Simulation summary

At the LDA level, Cu2 Fe4 Hf1 Zr3 (space group P1) (remark: doubtful: it includes the strain energy of another functional's geometry) shows an excess enthalpy over a mechanical mixture of C2/c Zr2Fe2Cu and C2/c Hf2Fe2Cu of 0.848 meV/atom.